Computed values

| Crystal | Space group | Method | Formation enthalpy [eV/atom] |
|---|---|---|---|
| C1 Gd1 Ge1 Mn2 | Cmcm | PBE+U | -0.36 |
| Tl2Ga2Se3Te | P3m1 | MACE-MPA-0+D3(BJ) (machine-learned potential) | -0.31 |
| Cs2 Lu1 O8 Ta2 | P4/mmm | SevenNet-0 (machine-learned potential) | -2.52 |
| O1 S1 Ta1 | Pmn21 | PBEsol | -1.68 |